Calculations on a film, in (001) orientation, of Sc3GeS2 (~11 Å slab cut parallel to {110} of the cubic parent structure, with Al occupying the outermost Sc sites) with LDA yield an electron work function of 4.7 eV.
With PBEsol, we obtain for the Ta5W2(0001) surface [No. 166] (6.5 Å thick film) an electronic density of states near the Fermi level (within about 0.2 eV) of 1.433 states/eV per atom.
Calculations on beryllium incorporated on the tin sublattice (BeSn) in rutile tin(IV) oxide (1 of 16 replaced) with r2SCAN yield a substitution energy E_sub of 4.1 eV.
With HISS, we obtain for the Ti2VSi3(010) surface [No. 38] (5.6 Å thick film) an electronic density of states near the Fermi level (within about 0.2 eV) of 0.343 states/eV per atom.
Calculations on the Ag2GeSTe2(100) surface [No. 36] (13.0 Å thick film) with HSE06 yield a theoretical bandgap energy of 1.2 eV.
Calculations on germanium incorporated on the tin sublattice (GeSn) in MgTl2SnS4 [No. 121] (1 of 4 replaced) with HSE06 yield an a of 7.944 Å, a length of lattice vector c of 6.536 Å, an average distance from the dopant site to its 4 nearest neighbors of 2.235 Å and a change in average atomic volume of -0.809 %.
Calculations on a neutral nitrogen-site vacancy (VN) (next to 2 Al and 2 Ga) in ordered Ga0.25Al0.75N [No. 115] (periodic cell with 32 atoms) with HSE06 (remark: doubtful) yield a total spin magnetic moment of the cell of 0.250 Bohr magnetons and a max. atomic spin moment m_s of 0.048 Bohr magnetons.
With LDA, we obtain for a film, in (110) orientation, of CaYIr (≈7 Å thick, Ca → La substitution at the outermost Ca sites) an electron work function of 3.4 eV.